Calculated properties

TiPdSi [Pnma], (010) surface, 7.5 Å film
functional: r²SCAN
mean nearest-neighbour (NN) spacing: 2.443 Å
vertical distance between the film's topmost and bottommost nuclei: 5.842 Å
minimum distance between any two atoms: 2.362 Å

Ir3Rh, thin film exposing the (0001) face, about 11 Å thick, with Zn for the outermost Ir
functional: PBEsol
mean nearest-neighbour (NN) spacing: 2.679 Å
vertical height h between the lowest and highest atoms: 8.817 Å
substituent–host nearest-neighbor distance in the film: 2.688 Å

tetragonal CaLaS2 [No. 123], (110) surface plane, 11.5 Å film
functional: r²SCAN
mean nearest-neighbour (NN) spacing: 2.821 Å
vertical distance between the film's topmost and bottommost nuclei: 8.934 Å
minimum distance between any two atoms: 2.755 Å

HfZrSSe3 [Cm], sheet, 1 layer
functional: HSE06+D3
mean nearest-neighbour (NN) spacing: 2.601 Å
vertical height h between the lowest and highest atoms: 3.157 Å
lattice parameter a: 3.734 Å
b-axis lattice constant: 6.461 Å

cubic Al [No. 225], (001) surface plane, 10.0 Å film
functional: r²SCAN
mean nearest-neighbour (NN) spacing: 2.820 Å
vertical distance between the film's topmost and bottommost nuclei: 8.082 Å
minimum distance between any two atoms: 2.820 Å

rhombohedral Ta5Nb2Co6 [No. 166], (10-11) surface plane, 12.6 Å film
functional: r²SCAN
mean nearest-neighbour (NN) spacing: 2.509 Å
vertical distance between the film's topmost and bottommost nuclei: 11.86 Å
minimum distance between any two atoms: 2.369 Å

orthorhombic YZr2Ga [No. 63], (110) surface plane, 4.2 Å film
functional: r²SCAN
mean nearest-neighbour (NN) spacing: 2.807 Å
vertical distance between the film's topmost and bottommost nuclei: 3.394 Å
minimum distance between any two atoms: 2.678 Å

cubic FeCo2Ga [No. 225], (110) surface plane, 6.0 Å film
functional: PBEsol
mean nearest-neighbour (NN) spacing: 2.390 Å
vertical distance between the film's topmost and bottommost nuclei: 4.329 Å
minimum distance between any two atoms: 2.362 Å

trigonal ordered Cd0.25Zn0.75S0.5Te0.5 [No. 156], (11-20) surface plane, 10.3 Å film
functional: HSE06
mean nearest-neighbour (NN) spacing: 2.450 Å
vertical distance between the film's topmost and bottommost nuclei: 9.114 Å
minimum distance between any two atoms: 2.258 Å

monoclinic Cs2Al2P2S [No. 12], (110) surface plane, 11.2 Å film
functional: HSE06
mean nearest-neighbour (NN) spacing: 2.612 Å
vertical distance between the film's topmost and bottommost nuclei: 11.14 Å
minimum distance between any two atoms: 2.229 Å

anatase HfO2 [No. 141], (110) surface plane, 5.6 Å film
functional: r²SCAN
mean nearest-neighbour (NN) spacing: 1.947 Å
vertical distance between the film's topmost and bottommost nuclei: 4.556 Å
minimum distance between any two atoms: 1.928 Å

RuIr2Co2, thin film exposing the (0001) face, about 10 Å thick (on the ordered crystal's own axes), with Rh for the outermost Ir
functional: PBEsol
mean nearest-neighbour (NN) spacing: 2.524 Å
vertical height h between the lowest and highest atoms: 8.117 Å
substituent–host nearest-neighbor distance in the film: 2.515 Å